r2SCAN+U predicts that Ba₃Cr₄Sb(PO₄)₈ [P1, triclinic] (remark: the magnetic order is undecided) has a maximum local magnetic moment of 2.31 Bohr magnetons, a magnetization of 0.17 T and an energetic preference for ferromagnetism over the lowest-lying alternative ordering of 0.0 meV per magnetic atom.

HSE06 gives Ga₄SiO₈ [C2/m, monoclinic] a theoretical minimum direct band gap of 4.62 eV, a theoretical E_g^SOC of 4.60 eV, a ρ of 5.31 g cm⁻³ and an energy relative to competing phases of 67 meV per atom.

r2SCAN gives Y₂MgGe₂ (221) [P4/mbm, tetragonal] a workfunction of 3.61 eV.

HSE06 predicts that Ge₄Se₃S [P-1, triclinic] has a theoretical minimum direct band gap of 1.47 eV.

HSE06 gives CaTiN₂ [P4/nmm, tetragonal] a theoretical VBM–CBM gap of 1.94 eV.

HSE06 gives Zn2TeS [Cm] a theoretical minimum direct band gap of 2.16 eV and a theoretical E_g^SOC of 2.04 eV. In experiments on ZnS0.5Te0.5 (alloy), the band gap is 2.36 eV.

r2SCAN predicts that Ba₃Lu₂O₆ (001) [I4/mmm, tetragonal] has a surface formation energy of 0.70 J/m².

r2SCAN gives V6IrAs [Pm-3] a cell volume per atom of 13.3 Å³/atom.

r2SCAN+rVV10 predicts that AgCuCdGeSe₄ [I-4, tetragonal] has a ΔH_f of -0.37 eV atom⁻¹.

r2SCAN gives PrZn₁₁ [I4₁/amd, tetragonal] a cell volume per atom of 15.6 Å³/atom.

r2SCAN gives LaRhHg₂ [Cmcm, orthorhombic] a cell volume per atom of 22.8 Å³/atom.

PBEsol predicts that the (11-20) surface of Ta5N6 [P63/mcm] has a surface formation energy of 2.46 J/m².